Q: What does r2SCAN give for Li₂Tl₂SiS₄ [C222]?
A: The hole mass in the heaviest direction is 5.27 mₑ, the holes' distance to the next band at their edge is 0.45 eV, the electrons' least distance to the next band, among the states near their edge is 0.20 eV and the holes' least distance to the next band, among the states near their edge is 0.05 eV.

Q: What does r2SCAN+rVV10 give for GaTeCl [Pnma]?
A: The magnetic moment is 0.00 μB per atom.